First-principles data

With r2SCAN+rVV10, we obtain for a single Ru adatom on Cu(111) with In in a quarter of its top layer (remark: not checked against measurements; functionals disagree on its spin; the added element's arrangement is assumed) a hopping barrier along the easiest diffusion direction of 0.683 eV and an adatom–substrate atom exchange barrier of 0.936 eV. With PBEsol, we obtain for an Al monomer on W(110) (remark: the same calculation in r2SCAN+rVV10 missed its lab check on barriers) a hopping barrier along the easiest diffusion direction of 0.555 eV. With RPBE, we obtain for a single Mo adatom on Co(0001) with Si in a quarter of its top layer (remark: not checked against measurements; the added element's arrangement is assumed) a hopping barrier along the easiest diffusion direction of 0.191 eV. Calculations on a single Mo adatom on Ru(0001) with Al in a quarter of its top layer with r2SCAN+rVV10 (remark: not checked against measurements; the program warned about an electronic state; the slab's magnetism may be an artefact; the added element's arrangement is assumed) yield a hopping barrier along the easiest diffusion direction of 1.410 eV. With r2SCAN+rVV10, we obtain for a Cu monomer on Mo(110) (remark: this method missed its lab check on barriers) a hopping barrier along the easiest diffusion direction of 0.264 eV. With RPBE, we obtain for a single Ru adatom on Ir(100) (remark: the same calculation in r2SCAN+rVV10 missed its lab check on barriers) a hopping barrier along the easiest diffusion direction of 1.039 eV and an adatom–substrate atom exchange barrier of 0.740 eV.